Computed values

crystal; space group; theory; theoretical band gap Eg [eV]
In₄AlP₂Sb₃; C2, #5; HSE12s+SOC; 0.83